DFT results

According to MACE-MPA-0 (machine-learned potential), ordered Ba₁.₅Sr₀.₅SnO₄ (Amm2) has a volume of 16.6 Å³/atom.
According to BEEF-vdW, HKNaP (P3m1) (+3% strain along [112̄0], no Poisson relaxation) has a hole mass (harmonic mean over directions) of 1.161 m_e, an energy relative to the unstrained cell of 2.498 meV/atom and a uniaxial stress, positive in tension of 1.158 GPa.
At the PET-OMat-S (machine-learned potential) level, AsAu₅V (P4/mmm) (remark: not the ground state) shows an elastic constant C44 of 25.76 GPa, a Poisson's ratio (Hill average) of 0.407, a longitudinal speed of sound in a polycrystal of 3.139 km/s, a transverse speed of sound in a polycrystal of 1.245 km/s and an elastic Debye temperature of 157.8 K.
According to MACE-MPA-0 (machine-learned potential), BiCa₂O₉ScSn₂ (Cmmm) has a lowest optical phonon at the zone centre (negative if imaginary) of -198.6 cm⁻¹.
At the optB88-vdW level, BiInSSe₂ (P3m1) (remark: doubtful: it includes the strain energy of another functional's geometry) shows a formation energy of -0.53 eV/atom.
At the r2SCAN+D3(BJ)-ATM level, C₁₂H₈AgN₅O₃ (C2) (P = 1 GPa) shows a calculated smallest direct gap of 1.836 eV.
At the r2SCAN level, CV₂ (I4/mcm) shows a formation energy of -0.41 eV/atom. Measurements on CV2 (phase not stated) find a formation enthalpy of -147.28 kJ/mol (298 K).
At the r2SCAN level, ordered Ta₃W₀.₅Mo₀.₅ (I4/mmm) shows a density of states within about 0.2 eV of the Fermi level of 1.061 states/eV per atom.
According to r2SCAN, Ga4AlSb2As3 (Imm2) has a bulk modulus of 64 GPa.
At the PBEsol level, C₃W₄ (R3̄m) shows a calculated band gap of 0.00 eV.
According to PBEsol, ordered In₀.₆₂₅Ga₀.₃₇₅As₀.₆₂₅Sb₀.₃₇₅ (R3m) ((0001) plane strained biaxially by -1.2%) has a volume of 28.0 Å³/atom.
At the MS-PBEl level, Ge₈Pd₃Pt₃ (P2/m) (remark: doubtful: it includes the strain energy of another functional's geometry) shows a formation energy of -0.42 eV/atom.
At the r2SCAN level, AuCu₃Sn₄ (P3̄m1) ([112̄0] axis strained uniaxially by +0.5%) shows a calculated band gap of 0.00 eV.
According to HSE06, Ag2ZnSnSTe3 (Cm) (+2% biaxial strain in the (001) plane) has a calculated band gap of 0.44 eV.
At the PBEsol level, CuY₂Zn₂ (C2/m) shows a lowest optical phonon at the zone centre (negative if imaginary) of 69.15 cm⁻¹.
According to PBEsol, CrMn₆Mo₃V₂ (I4mm) has a density of states within about 0.4 eV of the Fermi level of 1.085 states/eV per atom.
At the SOGGA level, Ni₃S₂ (Cmcm) shows a density of states within about 0.2 eV of the Fermi level of 0.755 states/eV per atom.
According to PBEsol, ordered MgGe₀.₅Sn₁.₅O₃ (Cm) (at the lattice parameters of Mg₂CdSn₃O₆) has a mean electron effective mass of 0.67 m_e.
According to MACE-MPA-0 (machine-learned potential), CaIn₂Ir₂ (P2₁/m) has an elastic Debye temperature of 160.8 K.
At the rev-vdW-DF2 level, Bi8SeS5 (C2/m) shows a formation energy of -0.31 eV/atom.
According to optPBE-vdW, Fe3Zn (R-3m) has a formation energy of 0.13 eV/atom.
At the HSEsol level, Au₃Mo (R3̄m) (remark: doubtful) shows a density of states within about 0.2 eV of the Fermi level of 0.539 states/eV per atom.
According to PBEsol, Pb2LaBiO6 (C2/m) has a hole mass (harmonic mean over directions) of 1.237 m_e, a shear modulus (Hill average) of 37.86 GPa, a Young's modulus (Hill average) of 99.24 GPa, a Poisson's ratio (Hill average) of 0.311 and a longitudinal speed of sound in a polycrystal of 3.960 km/s.
At the rev-vdW-DF2 level, ordered SnSi₂.₅Ge₁.₅C₂ (R3m) shows a density of states within about 0.4 eV of the Fermi level of 0.195 states/eV per atom.